First-principles data

FeSi-type CoGe; MACE-MPA-0 (machine-learned potential); V/N: 12 Å³/atom
Mg$_{4}$SnSiO$_{8}$ (F-43m, cubic); PBE; V/N: 11 Å³/atom